DFT results

Ti-Cu-Pt compound TiCu₂Pt₂ (space group I4/mmm) | PBEsol+DMFT | maximum long-time d-shell magnetic moment in the paramagnetic phase 0.215 μB | maximum short-time (τ = 0) d-shell moment 1.584 μB | quasiparticle mass renormalisation 1.138